First-principles data

Formula, Symmetry, Method, Calculated band gap Eg [eV]
Sr3Zr2O7, I4/mmm, DFT-HSE06, 4.75